First-principles data

Task: estimate the r2SCAN+rVV10 result for the MoSe<sub>2</sub>/MoSe<sub>2</sub>/WSe<sub>2</sub> trilayer (bottom to top) with AbA BaB AbA stacking (sites lettered from the bottom, anions in capitals, strained to a common lattice) (remark: not checked against measurements).
Answer: contribution of layer 2 from the bottom to the conduction band minimum 54 % and contribution of layer 3 from the bottom to the conduction band minimum 8 %